DFT (r2SCAN) predicts that the Σ75 (7-51)[11-2] symmetric tilt grain boundary in diamond-cubic Si has a shortest Si–Si interatomic distance of 2.31 angstrom.